Ir1 Pt4 (I4/m, #87) by HSE06 => average DOS within approximately ±0.2 eV of the Fermi level 0.998 states/eV per atom
N1 Sc2 (P6<sub>3</sub>mc, #186), +3.6% biaxial strain in the (11-20) plane by r²SCAN => average DOS within approximately ±0.2 eV of the Fermi level 0.787 states/eV per atom, energy difference ΔE with respect to the unstrained lattice 28.17 meV/atom, mean in-plane stress (negative in compression) 7.309 GPa
As1 Nb1 Zr1 (I4/mmm, #139) by r²SCAN => average DOS within approximately ±0.2 eV of the Fermi level 0.514 states/eV per atom
TiTaCu (P4/nmm), on the lattice of TiWCu by vdW-DF2 => average DOS within approximately ±0.2 eV of the Fermi level 0.962 states/eV per atom